r²SCAN predicts that Ru5Pt3 (P-6m2) (+0.8% biaxial strain in the (0001) plane) has a strain perpendicular to the (0001) plane of -0.640 %.